Simulation summary

Formula & Space group & Case & Functional & Remark & E_surf [J m⁻²] \\
\hline
ordered YSc0.5In0.5N2(100) surface & I4/mmm & 9.5 Å thick & LDA & doubtful: it includes the strain energy of another functional's geometry & 1.22 \\